{"formula": "4H-SiC", "sg": "P63mc, No. 186", "case": "magnesium-aluminum pair (Mg_Si–Al_Si), 4H polytype, charge -1, spin 1, on the hexagonal site of Si and the quasi-cubic site of Si, about Cs symmetry, nucleus: C with 3 Si at 1.82 to 1.84 Å and 1 Mg at 2.08 Å, 3.4 Å from the atom with the most spin, mean of 2 alike", "xc": "r2SCAN on HSE06 geometries", "spin-up minus spin-down electron count in the atom's Voronoi cell [electrons]": 0.114}
{"formula": "baddeleyite-type HfO2", "case": "lutetium-carbon pair (Lu_Hf–C_O), charge 0, spin 1/2, on the O site with 3 Hf at a mean 2.08 Å, about C1 symmetry, nucleus: Hf with 7 O at 2.05 to 2.22 Å, 3.07 Å from the atom with the most spin", "xc": "DD-PBE0 on HSE06 geometries", "spin-up minus spin-down electron count in the atom's Voronoi cell [electrons]": 0.007}